Crystal & System & Functional & Remark & Result \\
\hline
subsurface interstitial O under the Pt(111) surface & the most weakly bound atom of an adsorbed layer of 14.8 O atoms/nm² (7 per cell), with the others left on the surface, most stable site 2.15 to 4.3 Å deep & rev-vdW-DF2 & metastable, as a structure with a displaced host atom lies lower & lowest of the three vibrational frequencies of O (host atoms fixed) 514 cm-1; middle of the three vibrational frequencies of O (host atoms fixed) 519 cm-1; O vib. freq. (fixed host, max. of 3 modes) 526 cm-1 \\
the transition state for diffusion of O into the Ru(10-11) surface & the most weakly bound atom of an adsorbed layer of 15.1 O atoms/nm² (10 per cell), with the others left on the surface, between its most stable site on the surface and that up to 2.15 Å deep & rev-vdW-DF2 & the highest saddle may be that of a move along the surface & vibrational wavenumber of O in the frozen host (lower of two modes normal to the path) 501 cm-1; ν⊥(O) (higher of two modes perpendicular to the path, fixed host) 560 cm-1 \\
atomic O on the Si-terminated PtSi(011) surface & axes b < a < c, the most weakly bound atom of an adsorbed layer of 5.1 O atoms/nm² (4 per cell), with the others left on the surface, most stable site & rev-vdW-DF2 & the layer reconstructs the surface, and other reconstructions may be lower & lowest of the three vibrational frequencies of O (host atoms fixed) 249 cm-1; middle of the three vibrational frequencies of O (host atoms fixed) 514 cm-1; O vib. freq. (fixed host, max. of 3 modes) 628 cm-1 \\